Th(SeO3)(SeO4) [P21/c] by r²SCAN → m_e* (5° from c*) 3.0 m_0, electron effective mass along the b axis 4.9 m_0, effective mass of electrons at an angle of 5° to the crystallographic a axis 8.9 m_0
Ca4SbS2 [Cmcm] by r2SCAN+rVV10 → number of interstitial electrons per formula unit 0.34
CoPt4 [I4/mmm] by r²SCAN → optical dielectric constant (real part, 633 nm) -20, absorptive part ε_2 of the complex permittivity for 633 nm light 25
SrPd2P2 [I4/mmm] by r²SCAN → bare intraband plasma frequency ħω_p 4.95 eV, minimum unscreened ħω_p over polarizations 4.39 eV, first (lowest) plasmon energy 14.69 eV, solar absorptance of an opaque sample 51 %, luminous transmittance T_lum for a 10 nm thin film 41 %, width of the hyperbolic region 0.05 eV
Rb2NbNiS4 [Fddd] by r2SCAN+rVV10 → magnitude of C_Q(Ni) 71.1 MHz, highest NQR transition frequency for Ni 35.8 MHz, V_zz at the Nb nucleus -8.26 ×10²¹ V/m², EFG asymmetry parameter η at the Nb site 0.31, magnitude of C_Q(Nb) 63.9 MHz, highest NQR transition frequency for Nb 10.6 MHz
Ti5Ge [P-62m] by r²SCAN (remark: metallic, and in good metals electrons carry most of the heat) → ratio of bulk to shear moduli (K/G) 2.21, longitudinal wave speed c_L 6.14 km s⁻¹, transverse speed of sound 3.26 km s⁻¹, mean sound velocity v_m 3.64 km s⁻¹, Debye characteristic temperature 426 K, minimum lattice thermal conductivity 1.1 W/mK
RbTiTe2 [C2/c] by r2SCAN+rVV10 → separation of the two highest valence bands in the VBM spin channel 0.01 eV
Er3FeSi3 [C2/m] by r²SCAN → bulk resistivity times mean free path along the axis where the product is largest 69.6 ×10⁻¹⁶ Ω m²
BaNi2Si2 [I4/mmm] by r²SCAN → ε_2^inter(3 eV) 6.9, ε_2^inter(5 eV) 8.0
Mg4MoRh5 [P4/mmm] by r²SCAN → density of states at the Fermi level 0.53 per eV per atom
C6H14ClNO3Zn [P-1] by r2SCAN+rVV10 → average Bader charge of N -1.12 e, average Bader charge of H 0.13 e, average Bader charge of Zn 1.29 e, average Bader charge of C 0.40 e, average Bader charge of O -1.21 e, average Bader charge of Cl -0.70 e
TlV(SO4)2 [R-3] by r2SCAN+U → d_NN(S–O) 1.45 angstrom, d_NN(V–O) 2.01 angstrom, d_NN(Tl–O) 2.96 angstrom